DFT results

According to transition-state theory on rev-vdW-DF2//r²SCAN+rVV10, the reaction C4H10N* → C4H8 + NH2* at a full inhibitor layer of butylamine (bound by BuNH2 → C4H10N* + ½ H2; 5.6 per nm²) on pristine (100) surface of TiN (simulation cell cross-section 1.78 nm²) (remark: r2SCAN+rVV10 missed its lab check on layers' densities and losses; with estimated vibrations) has a log10 of the site-normalized net reaction rate in s⁻¹ at 150 °C, with competing channels neglected of -14.4, a log10 of the site-normalized net reaction rate in s⁻¹ at 250 °C, with competing channels neglected of -9.2, a log10 of the site-normalized net reaction rate in s⁻¹ at 350 °C, with competing channels neglected of -5.7 and a log10 of the site-normalized net reaction rate in s⁻¹ at 450 °C, with competing channels neglected of -3.2.
According to transition-state theory on optB88-vdW//r²SCAN+rVV10, the reaction [C2H3O2]* + Hf(NO3)4 → NO3* + [C2H3O2]Hf(NO3)3* at a full inhibitor layer of acetic acid (bound by AcOH + OH* → C2H3O2* + H2O; 6.7 per nm²), less one molecule per cell, on a-HfO₂ with an OH site density of 6.7 sites/nm² (1.19 nm² supercell, gas pressure 10 Pa) (remark: not checked against measurements; from a constrained structure, not a true saddle; one patch of a glass that a learned potential made; the product can fall back, so it assumes a further step that takes 1 s; with estimated vibrations) has a log10 of the site-normalized net reaction rate in s⁻¹ at 150 °C, with competing channels neglected of -11.0, a log10 of the site-normalized net reaction rate in s⁻¹ at 250 °C, with competing channels neglected of -10.4 and a log10 of the site-normalized net reaction rate in s⁻¹ at 350 °C, with competing channels neglected of -11.3.
According to optB88-vdW//r²SCAN+rVV10, the reaction Hf(NMe2)4 → C8H23HfN4* + H* (by C-H scission; Hf(NMe2)4 = tetrakis(dimethylamido)hafnium) at a full inhibitor layer of butyltrihydroxysilane (bound by Si(nBu)(OH)3 → SiC4H11O3* + ½ H2; 5.4 per nm²), less one molecule per cell, on clean (110) facet of W (simulation cell cross-section 1.48 nm²) (remark: not checked against measurements; from a constrained structure, not a true saddle; the reference layer relaxed to a lower form) has an apparent barrier (transition state vs. separated reactants) of 4.58 eV, a reaction barrier from the adsorbed state of 5.41 eV and a transition-state destabilization by the inhibitor (positive if raised), inhibited minus uninhibited surface at their respective best sites of 7.51 eV.
At the transition-state theory on ωB97M-V//r²SCAN+rVV10 level, the reaction Mo(PhEt)(PhEt·H)* + H2 → Mo(PhEt·H)(H2)* + PhEt on amorphous Al₂O₃ surface with an OH density of 7.2 nm⁻² and chemisorbed O-Mo(PhEt)(PhEt·H)* formed when Mo(PhEt)2 reacts at O-H* with H transferred to one ethylbenzene ligand (2.22 nm² supercell, gas pressure 10 Pa) (remark: not checked against measurements; a lower path may exist; one patch of a glass that a learned potential made; the adsorbed product is no minimum; the slab has a lower form; with estimated vibrations) shows a log10 of the site-normalized net reaction rate in s⁻¹ at 150 °C, with competing channels neglected of -18.2, a log10 of the site-normalized net reaction rate in s⁻¹ at 250 °C, with competing channels neglected of -13.0, a log10 of the site-normalized net reaction rate in s⁻¹ at 350 °C, with competing channels neglected of -9.6 and a log10 of the site-normalized net reaction rate in s⁻¹ at 450 °C, with competing channels neglected of -7.1.
At the transition-state theory on optB88-vdW//r²SCAN+rVV10 level, the reaction Ru(tmm)(CO)3 → Ru(tmm)(CO)2* + CO (Ru(tmm)(CO)3 = tricarbonyl(trimethylenemethane)ruthenium) at a full inhibitor layer of phenol (bound by phenol + OH* → C6H5O* + H2O; 4.1 per nm²), less one molecule per cell, on a-SiO₂ with an OH site density of 4.1 sites/nm² (1.45 nm² supercell, gas pressure 10 Pa) (remark: not checked against measurements; from a constrained structure, not a true saddle; one patch of a glass that a learned potential made; the constraint may raise the top; the slab has a lower form; with estimated vibrations) shows a log10 of the rate constant from the adsorbed state in s⁻¹ at 250 °C of -14.3.
At the HSE06-D3(BJ)//r²SCAN+rVV10 level, the reaction Ru(EtCp)2 → C14H17Ru* + H* (by C-H scission; Ru(EtCp)2 = bis(ethylcyclopentadienyl)ruthenium) at a full inhibitor layer of ethanol (bound by EtOH + OH* → C2H5O* + H2O; 3.4 per nm²), less one molecule per cell, on amorphous MoO₃, OH coverage 4.1 nm⁻² (native MoOx model) (simulation cell cross-section 1.46 nm²) (remark: not checked against measurements; from a constrained structure, not a true saddle; its electronic state is in doubt; one patch of a glass that a learned potential made) shows an apparent barrier (transition state vs. separated reactants) of 0.13 eV and a transition-state destabilization by the inhibitor (positive if raised), inhibited minus uninhibited surface at their respective best sites of 0.14 eV.
According to r²SCAN+rVV10, H2O adsorbed on a full inhibitor layer of 1-hexyne (bound by BuCCH → C6H9* + ½ H2; 6.1 per nm²) on clean (111) facet of Cu (simulation cell cross-section 1.48 nm²) (remark: this method missed its lab check on layers' densities and losses; includes a rearrangement of the surface) has an E_ads of the molecule (negative = bound) of -0.17 eV.
At the HSE06-D3(BJ)//r²SCAN+rVV10 level, the reaction C8H18O3P* + H2O → OctPO3H2 + OH* at a full inhibitor layer of octylphosphonic acid (bound by OctPO3H2 + NH2* → PC8H18O3* + NH3; 4.3 per nm²) on amorphous Si₃N₄ film surface with NH₂ and NH site densities of 4.3 and 4.3 nm⁻², respectively (simulation cell cross-section 1.16 nm²) (remark: r2SCAN+rVV10 missed its lab check on layers' densities and losses; its edge-sharing tetrahedra may be unusually reactive; one patch of a glass that a learned potential made; the slab has a lower form) shows a reaction barrier from the adsorbed state of 1.25 eV, an apparent barrier (transition state vs. separated reactants) of 1.12 eV, a reaction energy from the separated reactants to the adsorbed products of 0.16 eV, an E(separated products) − E(separated reactants) of 2.05 eV and a product desorption energy of 1.89 eV.
At the HSE06-D3(BJ)//r²SCAN+rVV10 level, the reaction Si-H* + B2H6 → Si-B2H5* + H2 on Si₀.₅Ge₀.₅(100)-(2×1):H (1 H per dimer atom) (simulation cell cross-section 1.22 nm²) (remark: r2SCAN+rVV10 missed its lab check on barriers; an approximate top, which may be no true saddle; one random arrangement of the alloy) shows a reaction barrier from the adsorbed state of 1.61 eV and an apparent barrier (transition state vs. separated reactants) of 1.33 eV.
According to r²SCAN+rVV10, the reaction C8H17S* + H2 → OctSH + H* at a full inhibitor layer of 1-octanethiol (bound by OctSH → C8H17S* + ½ H2; 5.9 per nm²) on clean (110) facet of Mo (simulation cell cross-section 1.54 nm²) has a H–S separation at the saddle point for the bond that forms of 1.59 Å, a H-H distance at the transition state, for a bond that the reaction breaks of 2.16 Å, a S-Mo interatomic distance at the TS geometry (min. of 3 bonds broken in the reaction) of 2.34 Å, a longest of the 3 scissile S–Mo bond lengths in the TS geometry of 2.58 Å, a lower bound on ν_imag of the transition state of 598 cm⁻¹ and a ZPE correction to the transition-state energy, relative to the separated reactants of 0.06 eV.
At the HSE06-D3(BJ)//r²SCAN+rVV10 level, the reaction O-H* + RuCp2 → O-Ru(C5H5)* + CpH (RuCp2 = bis(cyclopentadienyl)ruthenium) on Si(100)-2×1 fully covered by H–Si–Si–OH dimers with the same orientation along the row (simulation cell cross-section 1.18 nm²) (remark: not checked against measurements) shows a reaction energy from the separated reactants to the adsorbed products of 0.68 eV, an E(separated products) − E(separated reactants) of 2.26 eV, a ΔEr for non-interacting reactants going to non-interacting products, with the surface annealed of 1.78 eV and a product desorption energy of 1.58 eV.
At the transition-state theory on r²SCAN+rVV10 level, the reaction [C4H11O3Si]H* + Hf(NMe2)4 → [C4H11O3Si]Hf(NMe2)3* + HNMe2 (Hf(NMe2)4 = tetrakis(dimethylamido)hafnium) at a full inhibitor layer of butyltrihydroxysilane (bound by Si(nBu)(OH)3 → SiC4H11O3* + ½ H2; 5.1 per nm²) on clean (0001) facet of Ru (1.57 nm² supercell, gas pressure 10 Pa) (remark: not checked against measurements; an unconfirmed saddle; with estimated vibrations) shows a kB T² d ln k/dT for the reaction from the adsorbed state at 250 °C of 1.46 eV, a log10 of the prefactor of the reaction from the adsorbed state in s⁻¹ at 250 °C of 8.6, a log10 of the rate constant from the adsorbed state in s⁻¹ at 250 °C of -5.5 and a log10 of the reactive uptake coefficient at 250 °C of -19.2.
According to r²SCAN+rVV10, the reaction O-H* + MoO2Br2 → O-MoOBr2(OH)* on model ruthenium native oxide, disordered RuO₂ on Ru(0001), OH density 3.8 per nm² (simulation cell cross-section 1.57 nm²) (remark: this method missed its lab check on barriers; a structure isn't fully relaxed; includes a change of the surface's moments; one patch of a glass that a learned potential made; other bonds change too; the adsorbed molecule has a nearly broken bond) has a reaction barrier from the adsorbed state of 1.37 eV.